First-principles data

* rhombohedral MgHfO3 (R3c, no. 161): HSE06+BSE binding energy Eb of the lowest-energy direct exciton 1.110 eV, lowest optically allowed excitonic transition energy 6.010 eV, n at 589 nm including e–h interaction 1.973
* rhombohedral SrMg2Sb2O8 (R-3, no. 148): HSE06+BSE binding energy Eb of the lowest-energy direct exciton 0.816 eV, lowest optically allowed excitonic transition energy 3.014 eV, n at 589 nm including e–h interaction 1.985
* M-YTaO4 (C2/c, no. 15), P = 3 GPa: HSE06+BSE binding energy Eb of the lowest-energy direct exciton 0.831 eV, lowest optically allowed excitonic transition energy 5.338 eV, n at 589 nm including e–h interaction 2.165
* rhombohedral LaSI (R-3m, no. 166): HSE06+BSE (remark: doubtful) binding energy Eb of the lowest-energy direct exciton 0.609 eV, lowest optically allowed excitonic transition energy 3.457 eV, n at 589 nm including e–h interaction 2.367
* cubic K2LiInF6 (Fm-3m, no. 225): HSE06+BSE binding energy Eb of the lowest-energy direct exciton 2.148 eV, lowest optically allowed excitonic transition energy 6.128 eV, n at 589 nm including e–h interaction 1.533
* KLuRuH6 (F-43m): HSE06+BSE (remark: doubtful) binding energy Eb of the lowest-energy direct exciton 0.882 eV, lowest optically allowed excitonic transition energy 3.287 eV, n at 589 nm including e–h interaction 2.396
* wolframite-type ScTaO4, uniaxially strained by -1% along [010]: G0W0+BSE binding energy Eb of the lowest-energy direct exciton 0.690 eV, n at 589 nm including e–h interaction 2.204
* LiInF4 (Cmmm), on the lattice of LiGaF4: HSE06+BSE binding energy Eb of the lowest-energy direct exciton 1.479 eV, lowest optically allowed excitonic transition energy 6.068 eV, n at 589 nm including e–h interaction 1.575